Computed values

Compound	Space group	Functional	Elastic constant C44 [GPa]	Poisson's ratio (Hill average)	Longitudinal speed of sound in a polycrystal [km/s]	Transverse speed of sound in a polycrystal [km/s]	Elastic Debye temperature [K]
Al2Ni5U	I4/mmm, no. 139	MACE-MPA-0 (machine-learned potential)	49.75	0.384	4.686	2.031	289.8